r2SCAN-D4//ωB97X-D3(BJ) run on gaseous GaH3(NCMe), name: (acetonitrile)trihydridogallium (remark: not checked against measurements) finished: vertical ionization energy = 9.43 eV, AIE = 8.45 eV, adiabatic electron affinity Eea = 0.41 eV, anion vertical detachment energy = 1.84 eV